{"formula": "AgTlTeBr6", "sg": "P312", "xc": "r2SCAN shifted to the HSE06 gap with spin–orbit coupling", "RI at 589 nm (polarization ⊥ c)": 2.70, "refractive index n in the crystallographic c direction at λ = 589 nm": 2.63}
{"formula": "strontium chromium fluoride Sr5Cr3F19", "sg": "P1", "xc": "r2SCAN+U shifted to the HSE06 gap", "refractive index n at 15° from [100] (λ = 589 nm)": 1.52, "n(589 nm) at 38° from c": 1.53, "refractive index at 589 nm in a direction 48° from the b axis": 1.53}
{"formula": "Y4AlSbS9", "sg": "Aea2", "xc": "r2SCAN shifted to the HSE06 gap", "real part of the refractive index for E ∥ a at 589 nm": 2.85, "real part of the refractive index for E ∥ b at 589 nm": 2.77, "refractive index n in the crystallographic c direction at λ = 589 nm": 2.69}
{"formula": "strontium nitride fluoride", "sg": "R-3m", "xc": "r2SCAN shifted to the HSE06 gap", "RI at 589 nm (polarization ⊥ c)": 2.20, "refractive index n in the crystallographic c direction at λ = 589 nm": 2.19}
{"formula": "C4H8Cl4N3O2P3", "sg": "Cc", "xc": "r2SCAN+rVV10 shifted to the HSE06 gap", "refractive index n for 589 nm light polarised nearly normal to the b–c plane": 1.68, "real part of the refractive index for E ∥ b at 589 nm": 1.69, "n(589 nm) at 7° from c": 1.70}
{"formula": "potassium sodium neptunium chloride K2NaNpCl6", "sg": "P2_1/c", "xc": "r2SCAN+rVV10 shifted to the HSE06 gap", "refractive index n at 15° from [100] (λ = 589 nm)": 1.64, "n(589 nm) at 49° from c": 1.65, "real part of the refractive index for E ∥ b at 589 nm": 1.66}
{"formula": "cesium cerium copper chloride CsCeCu2Cl8", "sg": "C2/m", "xc": "r2SCAN+U shifted to the HSE06 gap", "refractive index n at 19° from [100] (λ = 589 nm)": 1.70, "n(589 nm) at 33° from c": 1.83, "refractive index at 589 nm in a direction 30° from the b axis": 2.65}
{"formula": "epsilon-silver vanadium oxide", "sg": "C2/m", "xc": "r2SCAN shifted to the HSE06 gap", "refractive index n in the crystallographic c direction at λ = 589 nm": 2.72, "real part of the refractive index for E ∥ b at 589 nm": 2.74, "refractive index at 589 nm normal to the bc plane": 3.02}
{"formula": "thallium barium molybdenum chloride Tl2BaMoCl8", "sg": "P2/m", "xc": "r2SCAN+U+rVV10 shifted to the HSE06 gap", "n(589 nm) at 27° from c": 1.13, "real part of the refractive index for E ∥ b at 589 nm": 1.70, "refractive index n at 11° from [100] (λ = 589 nm)": 2.05}
{"formula": "thallium copper sulfide Tl2Cu2S3", "sg": "Pnma", "xc": "r2SCAN shifted to the HSE06 gap", "real part of the refractive index for E ∥ a at 589 nm": 2.97, "real part of the refractive index for E ∥ b at 589 nm": 3.31, "refractive index n in the crystallographic c direction at λ = 589 nm": 4.09}
{"formula": "Co3U2O8", "sg": "Pnnm", "xc": "r2SCAN+U shifted to the HSE06 gap", "real part of the refractive index for E ∥ a at 589 nm": 2.21, "real part of the refractive index for E ∥ b at 589 nm": 2.25, "refractive index n in the crystallographic c direction at λ = 589 nm": 2.13}
{"formula": "CuGd2CsSeS3", "sg": "Cmcm", "xc": "r2SCAN+rVV10 shifted to the HSE06 gap", "real part of the refractive index for E ∥ a at 589 nm": 2.64, "real part of the refractive index for E ∥ b at 589 nm": 2.52, "refractive index n in the crystallographic c direction at λ = 589 nm": 2.68}
{"formula": "sodium yttrium bismuth sulfide Na3YBi2S6", "sg": "C2/m", "xc": "r2SCAN shifted to the HSE06 gap", "n(589 nm, E ⊥ ab)": 2.67, "real part of the refractive index for E ∥ a at 589 nm": 2.95, "real part of the refractive index for E ∥ b at 589 nm": 2.95}
{"formula": "thallium lanthanum manganese bromide Tl2LaMnBr8", "sg": "P-1", "xc": "r2SCAN+U+rVV10 shifted to the HSE06 gap", "refractive index at 589 nm in a direction 26° from the b axis": 1.98, "refractive index n at 37° from [100] (λ = 589 nm)": 1.94, "n(589 nm) at 11° from c": 2.07}
{"formula": "C14H32MgN10O16", "sg": "P-1", "xc": "r2SCAN+rVV10 shifted to the HSE06 gap", "refractive index at 589 nm in a direction 30° from the b axis": 1.49, "refractive index n at 11° from [100] (λ = 589 nm)": 1.72, "n(589 nm) at 33° from c": 1.94}
{"formula": "gold indium telluride AuIn5Te8", "sg": "C2", "xc": "r2SCAN+rVV10 shifted to the HSE06 gap", "n(589 nm) at 31° from c": 3.48, "refractive index n at 31° from [100] (λ = 589 nm)": 3.61, "real part of the refractive index for E ∥ b at 589 nm": 3.86}